* Ac₆OsO₁₂ in R-3: r2SCAN meta-GGA enthalpy of formation -3.1 eV per atom
* chalcopyrite copper gallium telluride: HSEsol enthalpy of formation -0.4 eV per atom [observed: formation enthalpy -168.2 kJ/mol, or -0.4358 eV/atom]